Calculations on MoN (space group P63/mmc) (+3% shear strain between [11-20] and [1-100]) with DFT (PBE) yield a density of states within about 0.2 eV of the Fermi level of 0.397 states/eV per atom, an energy relative to the unstrained cell of 5.900 meV/atom and a shear stress of 6.019 GPa. Calculations on monoclinic Ba6Cr4O15Y2 (space group C2, no. 5) with PBE+U yield a net moment of 0.00 μB/atom.